- Li2SrTa2Te7 in #139: DFT (PBEsol) formation enthalpy -0.42 eV per atom
- TaNbC2 in #187: DFT (PBEsol) formation enthalpy -0.59 eV per atom
- NbPtS2Se2 in #10: PBE+D3(BJ) formation enthalpy -0.55 eV per atom
- HfSiGeO6 in #3: DFT (PBE) (remark: doubtful) formation enthalpy -2.57 eV per atom
- AuCu4In3 in P-6m2: DFT (PBEsol) formation enthalpy 0.19 eV per atom
- CdMnTe2 in #156: PET-OMat-S (machine-learned potential) (remark: not the ground state) formation enthalpy -0.28 eV per atom
- ZrGe2N4 in #160: DFT (PBE) formation enthalpy -0.30 eV per atom
- Mn2Co2N in #65: r2SCAN meta-GGA (remark: doubtful: it includes the strain energy of another functional's geometry) formation enthalpy -0.21 eV per atom
- LiPSe2 in Cc: DFT (PBEsol) formation enthalpy -0.56 eV per atom
- Hf2PtGa in #47: MACE-MPA-0 (machine-learned potential) formation enthalpy -0.68 eV per atom
- Nb4TaC2N3 in #187: MACE-MPA-0 (machine-learned potential) formation enthalpy -0.69 eV per atom
- Ag2YAuCl6 in #225: WC (remark: doubtful: it includes the strain energy of another functional's geometry) formation enthalpy -0.75 eV per atom